First-principles data

pristine Cu(111), ordered monolayer of the thiol C6H5F9S (R-SH → RS* + ½ H2, R = 1H,1H,2H,2H-perfluorohexyl), 2.6 molecules per nm², 1 per cell
functional: rev-vdW-DF2
remark: not checked against measurements; without the metal adatoms that real thiolates bind
SAM formation energy per molecule vs the unfunctionalized surface and gas-phase precursor (negative if exothermic): -1.43 eV
area-normalized reaction energy with respect to the uncoated substrate and the vapor (negative values favorable): -3.7 eV/nm²